First-principles data

Ti2PdSi2 [C2/m], As_Si (next to 3 Pd, 1 Si and 5 Ti), 1/12 substitution | WC (remark: doubtful: it includes the strain energy of another functional's geometry) | ΔE_sub: 0.64 eV